Compound	Case	Functional	Remark	Isotropic hyperfine constant a_iso for C1̄3 on the atom carrying the most spin, charge state 0 [MHz]
a Si vacancy near the interface of nitrided SiO2 on the polar faces of 4H-SiC	6.4 Å into the 4H-SiC from interface 2, the C face, (000-1), of 4H-SiC against nitrided SiO2, at a site bonded to 4 C	hybrid DFT (HSE06)	one site in one model; the defect moves or rebonds away from this site; this method missed its lab check	62.6